Computed values

crystal  symmetry  functional  remark  formation energy [eV/atom]  measured
Al2Se5  I4/m, tetragonal  AM05  -  -0.54  -
Mg2NiCu3  R-3m, rhombohedral  HSE  -  -0.13  -
SrSnBr6  Fm-3m  HSE  -  -1.22  -
CaLaAlGaSi2  C2/m, monoclinic  r2SCAN+SOC  doubtful: it includes the strain energy of another functional's geometry  -0.60  -
Eu4STe3  C2/m, monoclinic  HSE  -  -2.01  -
AgGaGeO4  I-4, tetragonal  TPSS  -  -1.40  -
BaSc2Zn2  Cmmm, orthorhombic  r²SCAN  -  -0.11  -
KLiRbIrH6  F-43m  PET-OMat-S+D3(BJ) (machine-learned potential)  -  -0.29  -
CaAuSb  P6_3mc, hexagonal  r²SCAN  -  -0.92  -
ScRbO2  R-3m, rhombohedral  GGA-PBEsol  -  -2.50  -
CsIrS2  P-3m1  PET-MAD-S 1.6 (machine-learned potential)  -  -0.81  -
Pb4SeTe3  P4/mmm, tetragonal  rSCAN  -  -0.53  -
Al5N2SbP2  Cm, monoclinic  MACE-MPA-0 (machine-learned potential)  -  -0.64  -
InGaSSe  R3m, rhombohedral  MACE-MPA-0+D3(BJ) (machine-learned potential)  -  -0.58  -
WTaMoRu  P4mm, tetragonal  LDA  doubtful: it includes the strain energy of another functional's geometry  -0.09  -
Y2InO  R-3m  GGA-PBEsol  -  -1.71  -
VFeO3  R3c, rhombohedral  r2SCAN+rVV10  -  -2.13  -
RbKAuAs  P2_1/m, monoclinic  BEEF-vdW  -  -0.52  -
CdHg4Se2Te3  R3m, rhombohedral  MACE-MPA-0 (machine-learned potential)  -  -0.25  -
Mg2BeS3  Cc, monoclinic  HSE  -  -1.40  -
GaAlAsSb  R3m, rhombohedral  GGA-PBEsol  -  -0.21  -
Cd2Ge2PAs3  C2, monoclinic  GGA-PBEsol  -  -0.06  -
Y2HfN  Immm, orthorhombic  r²SCAN  -  -0.94  -
MgHg3S2Te2  R3m, rhombohedral  r2SCAN+SOC  doubtful: it includes the strain energy of another functional's geometry  -0.53  -
Mo2Pt3Ag3  Amm2  r2SCAN+SOC  -  0.25  -
Cu3P2  P-4m2, tetragonal  HSE  -  0.12  -
Zn2ScPd2  C2/m, monoclinic  HSE  -  -0.76  -
MgPt2Si  I4/mmm, tetragonal  r²SCAN  -  -0.60  -
alpha-LiAlO2  -  r2SCAN+D4  -  -3.08  LiAlO2 (γ, P41212): formation enthalpy -1188.7 kJ/mol (298.15 K, solution calorimetry)
Au3Al  R-3m, rhombohedral  HSE  -  -0.18  -
BaTiS3  R-3c, rhombohedral  HSE  -  -1.80  -
Y2Rh4Al3Ga  Amm2, orthorhombic  GGA-PBEsol  -  -0.83  -